Calculated properties

Task: estimate the PBEsol on rescaled r2SCAN geometries result for an unsupported 1.13-nm-thick nanosheet with (110) faces, made of CoSi2 (space group Fm-3m, No. 225) (6-monolayer film, J ∥ [1-10], 300 K) (remark: not checked against measurements).
Answer: Sharvin conductance per unit width 9.60 G₀/nm, area-specific ballistic conductance G_bal/A 0.660 ×10¹⁵ S/m², per-area ballistic conductance ratio (G/A)/(G/A)_bulk 0.821 and bulk-normalized conductivity (CRTA, same τ as bulk) 0.644

Task: estimate the PBEsol on rescaled r2SCAN geometries result for an unsupported 0.59-nm-thick nanosheet with (101) faces, made of MoSi2 (space group I4/mmm, No. 139) (6 atomic layers thick, terminated on each side by Si 0.99 Å above the next Mo plane before relaxation, ordered top-side H adsorption at 7.4×10¹⁴ atoms/cm², [010] transport at 300 K) (remark: not checked against measurements).
Answer: Sharvin conductance per unit width 3.29 G₀/nm, area-specific ballistic conductance G_bal/A 0.430 ×10¹⁵ S/m², per-area ballistic conductance ratio (G/A)/(G/A)_bulk 3.66, bulk-normalized conductivity (CRTA, same τ as bulk) 2.41 and G_bal/G_bal,clean along the same crystal direction 0.640

Task: estimate the r2SCAN result for an unsupported 0.64-nm-thick nanosheet with (0001) faces, made of Ru (space group P6_3/mmc, No. 194) (slab of 3 atomic layers, ordered Cl adlayer (7.9 atoms/nm²) on the top surface, 300 K, transport along [11-20]) (remark: not checked against measurements; the adsorbed atoms are so close that they probably repel and overlap).
Answer: ballistic electrical conductance per unit width with a rigid -0.2 eV shift of the Fermi level 10.9 G₀/nm, ballistic electrical conductance per unit width with a rigid -0.1 eV shift of the Fermi level 11.4 G₀/nm, ballistic electrical conductance per unit width with a rigid +0.1 eV shift of the Fermi level 12.0 G₀/nm and ballistic electrical conductance per unit width with a rigid +0.2 eV shift of the Fermi level 12.2 G₀/nm

Q: What does PBEsol on rescaled r2SCAN geometries give for an unsupported 1.17-nm-thick nanosheet with (001) faces, made of TaAs (space group I4_1md, No. 109) (thickness: 8 atomic layers, surfaces: nonequivalent, top termination: Ta, temperature: 300 K, current direction: less conductive in-plane <100>) (remark: not checked against measurements; a lower magnetic state may have been missed)?
A: The Sharvin conductance per unit width is 5.66 G₀/nm, the area-specific ballistic conductance G_bal/A is 0.377 ×10¹⁵ S/m², the per-area ballistic conductance ratio (G/A)/(G/A)_bulk is 9.29, the bulk-normalized conductivity (CRTA, same τ as bulk) is 5.66 and the ratio of majority-spin to total ballistic conductance is 57 %.

Task: estimate the r2SCAN result for a free-standing 1.21 nm thick (110) film of Rh (space group Fm-3m) (9 atomic layers, with 9.8 Cl atoms/nm² adsorbed in an ordered layer on the top face, 300 K, current along [001]) (remark: not checked against measurements; magnetic here, unlike the bulk, perhaps spuriously; functionals differ widely on its moments; the adsorbed atoms are so close that they probably repel and overlap).
Answer: Sharvin conductance per unit width 18.2 G₀/nm, area-specific ballistic conductance G_bal/A 1.17 ×10¹⁵ S/m², per-area ballistic conductance ratio (G/A)/(G/A)_bulk 0.491, bulk-normalized conductivity (CRTA, same τ as bulk) 0.270, ratio of majority-spin to total ballistic conductance 55 % and G_bal/G_bal,clean along the same crystal direction 0.802

Task: estimate the PBEsol + non-self-consistent spin-orbit coupling on rescaled r2SCAN geometries result for an unsupported 1.09-nm-thick nanosheet with (110) faces, made of Ir (space group Fm-3m, No. 225) (slab of 8 atomic layers, ordered F adlayer (9.5 atoms/nm²) on the top surface, 300 K, transport along [001]) (remark: not checked against measurements; functionals differ widely on its moments).
Answer: Sharvin conductance per unit width 11.7 G₀/nm, area-specific ballistic conductance G_bal/A 0.837 ×10¹⁵ S/m², per-area ballistic conductance ratio (G/A)/(G/A)_bulk 0.430 and bulk-normalized conductivity (CRTA, same τ as bulk) 0.177

Task: estimate the r2SCAN result for an unsupported 0.47-nm-thick nanosheet with (100) faces, made of Mo (space group Im-3m, No. 229) (3-monolayer film, J ∥ [011], 300 K) (remark: not checked against measurements; magnetic here, unlike the bulk, perhaps spuriously).
Answer: Sharvin conductance per unit width 7.89 G₀/nm, area-specific ballistic conductance G_bal/A 1.29 ×10¹⁵ S/m², per-area ballistic conductance ratio (G/A)/(G/A)_bulk 1.12, bulk-normalized conductivity (CRTA, same τ as bulk) 0.801 and ratio of majority-spin to total ballistic conductance 64 %

Q: What does RPBE on rescaled r2SCAN geometries give for a free-standing 0.8 nm thick (0001) film of MoP (space group P-6m2) (5 atomic layers, both faces Mo-terminated, with 5.5 N atoms/nm² adsorbed in an ordered layer on the top face, 300 K, current along [1-100]) (remark: not checked against measurements)?
A: The ballistic electrical conductance per unit width with a rigid -0.2 eV shift of the Fermi level is 6.35 G₀/nm, the ballistic electrical conductance per unit width with a rigid -0.1 eV shift of the Fermi level is 5.64 G₀/nm, the ballistic electrical conductance per unit width with a rigid +0.1 eV shift of the Fermi level is 4.85 G₀/nm and the ballistic electrical conductance per unit width with a rigid +0.2 eV shift of the Fermi level is 5.33 G₀/nm.

Task: estimate the r2SCAN result for an unsupported 0.61-nm-thick nanosheet with (110) faces, made of NiAl (space group Pm-3m, No. 221) (slab of 3 atomic layers, ordered N adlayer (8.6 atoms/nm²) on the top surface, 300 K, transport along [1-10]) (remark: not checked against measurements; the adsorbed layer is unstable against desorbing as molecules).
Answer: ballistic electrical conductance per unit width with a rigid -0.2 eV shift of the Fermi level 2.88 G₀/nm, ballistic electrical conductance per unit width with a rigid -0.1 eV shift of the Fermi level 3.19 G₀/nm, ballistic electrical conductance per unit width with a rigid +0.1 eV shift of the Fermi level 3.80 G₀/nm and ballistic electrical conductance per unit width with a rigid +0.2 eV shift of the Fermi level 2.75 G₀/nm

Task: estimate the PBEsol on rescaled r2SCAN geometries result for an unsupported 0.72-nm-thick nanosheet with (100) faces, made of Cu (space group Fm-3m, No. 225) (4-monolayer film, J ∥ [001], 300 K) (remark: not checked against measurements).
Answer: ballistic electrical conductance per unit width with a rigid -0.2 eV shift of the Fermi level 9.53 G₀/nm, ballistic electrical conductance per unit width with a rigid -0.1 eV shift of the Fermi level 9.73 G₀/nm, ballistic electrical conductance per unit width with a rigid +0.1 eV shift of the Fermi level 10.8 G₀/nm and ballistic electrical conductance per unit width with a rigid +0.2 eV shift of the Fermi level 11.1 G₀/nm

Q: What does PBEsol give for an unsupported 2.96-nm-thick nanosheet with (100) faces, made of CoAl (space group Pm-3m, No. 221) (21 atomic layers, Al-terminated on both sides, T = 300 K, transport along [011]) (remark: not checked against measurements)?
A: The ballistic electrical conductance per unit width with a rigid -0.2 eV shift of the Fermi level is 14.8 G₀/nm, the ballistic electrical conductance per unit width with a rigid -0.1 eV shift of the Fermi level is 16.3 G₀/nm, the ballistic electrical conductance per unit width with a rigid +0.1 eV shift of the Fermi level is 22.5 G₀/nm and the ballistic electrical conductance per unit width with a rigid +0.2 eV shift of the Fermi level is 32.1 G₀/nm.

Q: What does PBEsol on rescaled r2SCAN geometries give for a free-standing 0.63 nm thick (110) film of RuAl (space group Pm-3m) (3 atomic layers, with 7.9 F atoms/nm² adsorbed in an ordered layer on the top face, 300 K, current along [001]) (remark: not checked against measurements)?
A: The Sharvin conductance per unit width is 8.02 G₀/nm, the area-specific ballistic conductance G_bal/A is 0.984 ×10¹⁵ S/m², the per-area ballistic conductance ratio (G/A)/(G/A)_bulk is 0.769, the bulk-normalized conductivity (CRTA, same τ as bulk) is 0.553 and the G_bal/G_bal,clean along the same crystal direction is 0.908.